Simulation summary

Sn2SeS (Pmn21) was studied in derived from a calculation of effective masses (r²SCAN on HSE06+D3's structure, without spin-orbit coupling), where its avg. in-plane m$_{h}$* from r2SCAN equals 0.15 m_0.
BaInPbH (P3m1, No. 156) (element: Ba) was studied in r²SCAN, harmonic, where its minimum optical phonon frequency at q = 0 (r2SCAN, imaginary given as negative) equals 76 cm^-1, its highest optical phonon frequency at the Gamma point calculated with r2SCAN without LO/TO splitting equals 1078 cm^-1, its ω$_{min}$ at cell-doubling q-points (r2SCAN, negative if imaginary) equals 32 cm^-1, its largest-magnitude imaginary frequency in the r2SCAN phonon spectrum (shown as negative, 0 if none) equals 0 cm^-1, its maximum phonon wavenumber at the r2SCAN level equals 1171 cm^-1 and its average phonon frequency ⟨ω⟩ calculated with r2SCAN equals 256 cm^-1.
Ti$_{4}$Mo$_{2}$ZnGe (P4/mmm, No. 123) was studied in anisotropic Eliashberg theory in PBEsol, where its superconducting transition temperature from anisotropic Eliashberg theory equals 0.0 K.
Ra$_{2}$SnO$_{4}$ (I4/mmm, No. 139) was studied in an optimally tuned hybrid (PBE-based), where its tuned amount of Fock exchange in the short range equals 23.4 % and its spread of the Wannier function used for tuning equals 1.59 Å².